Simulation summary

Q: What does r2SCAN+rVV10 shifted to the HSE06 gap give for RbCaBiBr6 (P312)?
A: The long-wavelength limit of the optical refractive index n∞ is 1.90, the electronic contribution to the dielectric constant is 3.59, the refractive index at 589 nm is 1.97, the birefringence Δn at long wavelengths is 0.016, the birefringence at 589 nm is 0.020 and the Abbe number is 17.